Q: What does DFT-r2SCAN give for HfZrGe₂O₈ (space group I4̄m2)?
A: The shear modulus μ is 92.4 GPa, the modulus of elasticity is 243 GPa, the lateral contraction ratio ν is 0.31, the volumetric mass density is 6.43 g/cc, the bulk modulus is 214 GPa and the universal anisotropy index (5G_V/G_R + K_V/K_R − 6) is 1.1.

Q: What does DFT-r2SCAN give for Y3Ni4Si4 (space group Immm)?
A: The shear modulus μ is 57.5 GPa, the modulus of elasticity is 150 GPa, the lateral contraction ratio ν is 0.30, the volumetric mass density is 5.61 g/cc, the bulk modulus is 125 GPa and the universal anisotropy index (5G_V/G_R + K_V/K_R − 6) is 0.18.

Task: estimate the DFT-r2SCAN result for Tb₃O₂(SeO₃)₂Cl (space group Pnma).
Answer: shear modulus μ 35.1 GPa, modulus of elasticity 91.6 GPa, lateral contraction ratio ν 0.30, volumetric mass density 6.05 g/cc, bulk modulus 74.2 GPa and universal anisotropy index (5G_V/G_R + K_V/K_R − 6) 1.0

Task: estimate the DFT-r2SCAN result for HfS₂ (space group P2₁/m).
Answer: shear modulus μ 43.2 GPa, modulus of elasticity 111 GPa, lateral contraction ratio ν 0.28, volumetric mass density 6.68 g/cc, bulk modulus 84.3 GPa and universal anisotropy index (5G_V/G_R + K_V/K_R − 6) 0.79
As measured, HfS2 (P-3m1) has a density of 6.03 g/cm³ and a bulk modulus of 31.9 GPa.

Task: estimate the DFT-r2SCAN result for SrBiCuS₃ (space group Pnma).
Answer: shear modulus μ 28.9 GPa, modulus of elasticity 73.1 GPa, lateral contraction ratio ν 0.27, volumetric mass density 5.62 g/cc, bulk modulus 50.9 GPa and universal anisotropy index (5G_V/G_R + K_V/K_R − 6) 0.38

Q: What does r²SCAN+rVV10 give for La2YSb3 (space group Immm)?
A: The shear modulus μ is 35.0 GPa, the modulus of elasticity is 87.9 GPa, the lateral contraction ratio ν is 0.25, the volumetric mass density is 6.13 g/cc, the bulk modulus is 59.6 GPa and the universal anisotropy index (5G_V/G_R + K_V/K_R − 6) is 1.4.

Q: What does DFT-r2SCAN give for Sc₄Se₃S₂ (space group C2/m)?
A: The shear modulus μ is 44.7 GPa, the modulus of elasticity is 109 GPa, the lateral contraction ratio ν is 0.22, the volumetric mass density is 4.12 g/cc, the bulk modulus is 65.9 GPa and the universal anisotropy index (5G_V/G_R + K_V/K_R − 6) is 0.44.

Q: What does DFT-r2SCAN give for NbPd₃Pt₄ (space group I4/mmm)?
A: The shear modulus μ is 85.4 GPa, the modulus of elasticity is 228 GPa, the lateral contraction ratio ν is 0.34, the volumetric mass density is 16.1 g/cc, the bulk modulus is 231 GPa and the universal anisotropy index (5G_V/G_R + K_V/K_R − 6) is 0.38.

Q: What does r²SCAN+rVV10 give for CsErSiS4 (space group P212121)?
A: The shear modulus μ is 15.5 GPa, the modulus of elasticity is 39.7 GPa, the lateral contraction ratio ν is 0.28, the volumetric mass density is 4.16 g/cc, the bulk modulus is 29.1 GPa and the universal anisotropy index (5G_V/G_R + K_V/K_R − 6) is 1.5.
As measured, CsErSiS4 (orthorhombic) has a density of 4.085 g/cm³ (from X-ray cell).

Task: estimate the r²SCAN+rVV10 result for Ba2SeS6 (space group P-1).
Answer: shear modulus μ 12.0 GPa, modulus of elasticity 31.7 GPa, lateral contraction ratio ν 0.32, volumetric mass density 3.66 g/cc, bulk modulus 29.2 GPa and universal anisotropy index (5G_V/G_R + K_V/K_R − 6) 0.62

Q: What does DFT-r2SCAN give for Y₂IrPt₃Si₄ (space group P4̄m2)?
A: The shear modulus μ is 71.8 GPa, the modulus of elasticity is 190 GPa, the lateral contraction ratio ν is 0.32, the volumetric mass density is 10.5 g/cc, the bulk modulus is 178 GPa and the universal anisotropy index (5G_V/G_R + K_V/K_R − 6) is 0.21.

Q: What does DFT-r2SCAN give for ScCo₃B₂ (space group P6/mmm)?
A: The shear modulus μ is 144 GPa, the modulus of elasticity is 356 GPa, the lateral contraction ratio ν is 0.24, the volumetric mass density is 6.67 g/cc, the bulk modulus is 226 GPa and the universal anisotropy index (5G_V/G_R + K_V/K_R − 6) is 0.14.